Computed values

| formula | system | functional | remark | vertical transition level relative to the valence band maximum of Si0.75Ge0.25, q = 0 → -1 [eV] | vertical transition level relative to the valence band maximum of Si0.75Ge0.25, q = -1 → 0 [eV] | Franck-Condon relaxation energy in charge state 0 after the vertical transition from -1 [eV] | ΔQ = (Σ m_i ΔR_i²)^½ between charge states 0 and -1 [amu^½ Å] |
|---|---|---|---|---|---|---|---|
| Ge vacancy near the SiO2/Si0.75Ge0.25(110) interface (Si0.75Ge0.25 strained to Si) | 4.6 Å deep in Si0.75Ge0.25, measured from interface 2, 4-fold coordinated by Si | HSE | one site in one model; one charge is only metastable; a nearby site is lower; a lower state of another sort isn't counted; includes a wider rearrangement of the stack; the carrier is trapped on other atoms nearby; its rebonding leaves an atom further out short of a bond; this method missed its lab check; includes rebonding | 0.68 | 0.58 | 1.23 | 20.6 |